Calculated properties

Crystal  Functional  Remark  lg(k<sub>fwd</sub>/s⁻¹) at 200 °C  lg(k<sub>fwd</sub>/s⁻¹) at 300 °C  lg(k<sub>fwd</sub>/s⁻¹) at 400 °C  log10(k<sub>rev</sub>/s⁻¹) at 300 °C, per site at unit coverages
cyclo[CCCH<sub>2</sub>CH<sub>2</sub>CCHCH<sub>2</sub>CH]* → cyclo[CCCH<sub>2</sub>CH<sub>2</sub>CCCH<sub>2</sub>CH]* + H* on Ir(100)  harmonic transition-state theory on r2SCAN+rVV10//rev-vdW-DF2  the same calculation in rev-vdW-DF2 missed its lab check on barriers  12.7  12.7  12.8  5.8